[DFT-PBEsol] γ-TiCu (P4/nmm), at 4 GPa: calculated VBM–CBM gap = 0.00 eV
[DFT-PBE] NbTa2HfO8 (Imm2), uniaxial strain ∥ [010]: -3%, transverse dimensions constant: calculated VBM–CBM gap = 0.00 eV